DFT results

[RPBE//rev-vdW-DF2] (CH3)2NNH2 adsorbed on Mo(110) precovered with 1.7 C6H6 per nm², 1.75 nm² cell (remark: the same calculation in rev-vdW-DF2 missed its lab check on clean surfaces; the clean surface's cell may differ in width): adsorption energy penalty vs. the clean surface (positive = weaker binding) = 0.61 eV
[RPBE//rev-vdW-DF2] O2 on Rh(211) with 1.7 hfac nm⁻² preadsorbed, 1.78 nm² cell, hfac: hexafluoroacetylacetonate (remark: the same calculation in rev-vdW-DF2 missed its lab check on clean surfaces; an adsorbed state may be short-lived; it may split as it lands; the layer has a lower arrangement that the search missed; the search may have missed a lower arrangement of the layer; the clean surface's cell may differ in width): adsorption energy penalty vs. the clean surface (positive = weaker binding) = 0.38 eV
[rev-vdW-DF2] CH2OH on Ru(0001) precovered with C8H12 (1,5-cyclooctadiene) at 1.3 per nm², 1.59 nm² cell, cod: 1,5-cyclooctadiene (remark: this method missed its lab check on clean surfaces; the clean surface's cell may differ in width): adsorption energy penalty vs. the clean surface (positive = weaker binding) = 0.11 eV
[rev-vdW-DF2] Ir(MeCp)(cod) adsorbed on Ir(211) precovered with 5.5 H per nm², 1.82 nm² cell, cod: 1,5-cyclooctadiene (remark: this method missed its lab check on clean surfaces; an adsorbate's ring lies on the surface, and has nearly left its metal; it binds differently on the clean surface): adsorption energy penalty vs. the clean surface (positive = weaker binding) = 1.28 eV